| Formula | Theory | Remark | H(TS) − H(separated reactants) at 298 K on the doublet (S = 1/2) surface [kJ/mol] |
|---|---|---|---|
| metathesis reaction WHCl4 + SiH4 → WH2Cl3 + SiH3Cl in the gas phase | PBE0-D3(BJ)//ωB97X-D3(BJ) (ωB97X-V for some structures) | not checked against measurements; strong spin-orbit coupling is left out | 32.5 |